With rigid-ion Morse (force field), we obtain for rhombohedral CaNiO2 in R-3m (remark: doubtful: it relaxed to a cell whose proportions differ from the given one's by over 8%) a lowest Γ-point phonon frequency excluding acoustic modes (imaginary reported as negative) of 150.7 1/cm. Calculations on fluorite O2Zr (12 GPa) with DFT-PBE yield a lowest Γ-point phonon frequency excluding acoustic modes (imaginary reported as negative) of 267.9 1/cm. With PET-OMAD-S (machine-learned potential), we obtain for B1 PbSe (+1% equibiaxial strain in (111)) a lowest Γ-point phonon frequency excluding acoustic modes (imaginary reported as negative) of 43.79 1/cm. With PET-OMAD-S (machine-learned potential), we obtain for rhombohedral ordered Sc0.5Al0.5N in R-3m a lowest Γ-point phonon frequency excluding acoustic modes (imaginary reported as negative) of 211.9 1/cm. Calculations on NaLaZr2O6 in I-42m with SevenNet-l3i5 (machine-learned potential) yield a lowest Γ-point phonon frequency excluding acoustic modes (imaginary reported as negative) of -126.9 1/cm. With DFT-PBE, we obtain for rhombohedral Br3CsGe in R3m (-2% equibiaxial strain in (0001)) a lowest Γ-point phonon frequency excluding acoustic modes (imaginary reported as negative) of 20.65 1/cm. Calculations on orthorhombic ordered GaP0.75As0.25 in Pmm2 with PET-MAD-S 1.6 (machine-learned potential) yield a lowest Γ-point phonon frequency excluding acoustic modes (imaginary reported as negative) of 80.69 1/cm. With GFN1-xTB (tight binding), we obtain for monoclinic Pb6SeTe5 in P2/m a lowest Γ-point phonon frequency excluding acoustic modes (imaginary reported as negative) of -36.20 1/cm. Calculations on Sb2SSeTe in R3m (-0.75% biaxial strain in the (0001) plane) with PET-MAD-S 1.6+D3(BJ) (machine-learned potential) yield a lowest Γ-point phonon frequency excluding acoustic modes (imaginary reported as negative) of 43.91 1/cm. In the lab, BN (cubic) shows an electronic permittivity of 4.5 (polycrystal, 298 K, hot-pressed compact of crystallites, infrared reflectivity oscillator analysis). With DFT-PBEsol, we obtain for w-BN in P63mc a lowest Γ-point phonon frequency excluding acoustic modes (imaginary reported as negative) of 468.6 1/cm and a direction-averaged optical dielectric constant of 4.644. When unstrained BeTe (zinc blende, F-43m) is measured, the electronic permittivity is 7 (298 K, infrared reflection). Calculations on wurtzite BeTe in P63mc (+0.75% uniaxial strain along [11-20]) with DFT-PBEsol yield a lowest Γ-point phonon frequency excluding acoustic modes (imaginary reported as negative) of 65.32 1/cm and a direction-averaged optical dielectric constant of 7.483. With SevenNet-l3i5 (machine-learned potential), we obtain for tetragonal O6RuSnSr2 in P4/mmm a lowest Γ-point phonon frequency excluding acoustic modes (imaginary reported as negative) of -168.0 1/cm. Calculations on tetragonal MgO4Pb3 in P4/mmm with r²SCAN+rVV10 yield a lowest Γ-point phonon frequency excluding acoustic modes (imaginary reported as negative) of -380.7 1/cm. Calculations on tetradymite-type Sb2SeTe2 (ε = +3.6% along [0001], all other strain components zero) with PBE+D3(BJ) yield a lowest Γ-point phonon frequency excluding acoustic modes (imaginary reported as negative) of 45.81 1/cm. Calculations on Sr3CaF8 in Pm-3m with DFT-PBE yield a lowest Γ-point phonon frequency excluding acoustic modes (imaginary reported as negative) of 74.94 1/cm, a direction-averaged optical dielectric constant of 2.228, an orientationally averaged refractive index in the long-wavelength limit of 1.493 and a double refraction (n_e − n_o) of 0.000. With optB88-vdW, we obtain for cubic AgAlCl6Cs2 in Fm-3m a lowest Γ-point phonon frequency excluding acoustic modes (imaginary reported as negative) of 58.46 1/cm. Calculations on In3AsSb2 in Imm2 with PET-MAD-S 1.6 (machine-learned potential) yield a lowest Γ-point phonon frequency excluding acoustic modes (imaginary reported as negative) of 45.57 1/cm. With PET-OMat-S (machine-learned potential), we obtain for C5SiN8 in R-3m a lowest Γ-point phonon frequency excluding acoustic modes (imaginary reported as negative) of -701.5 1/cm. Calculations on tetragonal ordered In0.5Al0.5P in P-4m2 (ε = +1% along [110], all other strain components zero) with PET-OMAD-S+D3(BJ) (machine-learned potential) yield a lowest Γ-point phonon frequency excluding acoustic modes (imaginary reported as negative) of 86.02 1/cm. Calculations on LiCdF3 in Pm-3m with PET-MAD-S 1.6 (machine-learned potential) yield a lowest Γ-point phonon frequency excluding acoustic modes (imaginary reported as negative) of -78.52 1/cm. Calculations on monoclinic ordered CdS0.25Se0.5Te0.25 in Cm with Stillinger-Weber (force field) yield a lowest Γ-point phonon frequency excluding acoustic modes (imaginary reported as negative) of 67.22 1/cm. With DFT-PBEsol, we obtain for rhombohedral ordered Ga0.5Al0.5As0.5Sb0.5 in R3m ([1-100]–[11-20] shear strain: +1.5%) a lowest Γ-point phonon frequency excluding acoustic modes (imaginary reported as negative) of 51.91 1/cm. With Stillinger-Weber (force field), we obtain for wurtzite CdTe in P63mc a lowest Γ-point phonon frequency excluding acoustic modes (imaginary reported as negative) of 47.63 1/cm. Calculations on LiHTa2O6 in R3 with DFT-PBEsol yield a lowest Γ-point phonon frequency excluding acoustic modes (imaginary reported as negative) of -1395 1/cm, a direction-averaged optical dielectric constant of 4.670, an orientationally averaged refractive index in the long-wavelength limit of 2.161 and a double refraction (n_e − n_o) of -0.614. Calculations on cubic HfN8Sn5 in F-43m with PET-OMAD-S (machine-learned potential) yield a lowest Γ-point phonon frequency excluding acoustic modes (imaginary reported as negative) of 104.8 1/cm. Calculations on trigonal HfN3TiZr in P3m1 with PET-OMat-S (machine-learned potential) yield a lowest Γ-point phonon frequency excluding acoustic modes (imaginary reported as negative) of 118.3 1/cm. With GFN1-xTB (tight binding), we obtain for trigonal BIn5N6 in P31m a lowest Γ-point phonon frequency excluding acoustic modes (imaginary reported as negative) of 80.86 1/cm. With DFT-PBEsol, we obtain for pyrochlore-type In2O7Si2 (6 GPa) a lowest Γ-point phonon frequency excluding acoustic modes (imaginary reported as negative) of 60.77 1/cm, a direction-averaged optical dielectric constant of 4.152, an orientationally averaged refractive index in the long-wavelength limit of 2.038 and a double refraction (n_e − n_o) of 0.000. Calculations on fluorite-type Al2Cu (-2% equibiaxial strain in (001)) with EAM (force field) yield a lowest Γ-point phonon frequency excluding acoustic modes (imaginary reported as negative) of 322.2 1/cm. Calculations on rhombohedral ordered Ge0.125Si0.875 in R3m with DFT-PBEsol yield a lowest Γ-point phonon frequency excluding acoustic modes (imaginary reported as negative) of 75.01 1/cm. With DFT-PBEsol, we obtain for B2 MgSc in Pm-3m (+2% uniaxial strain along [110]) a lowest Γ-point phonon frequency excluding acoustic modes (imaginary reported as negative) of 257.2 1/cm. With PET-OMat-S (machine-learned potential), we obtain for hexagonal CuIr in P-6m2 a lowest Γ-point phonon frequency excluding acoustic modes (imaginary reported as negative) of 94.45 1/cm.